Simulation summary

With DFT-r2SCAN, we obtain for Mn2Pd5Sn (space group Pbam) a volume of 15.6 Å³ per atom. Calculations on Rb4Ba3Bi(CO3)4SeF3 (space group Pmm2) with rev-vdW-DF2 yield a volume of 19.4 Å³ per atom.